DFT results

Task: estimate the r2SCAN meta-GGA result for HfZrO4 (space group I-4m2).
Answer: energy relative to the C2/m ordering with 25% unlike pairs -1.483 meV atom⁻¹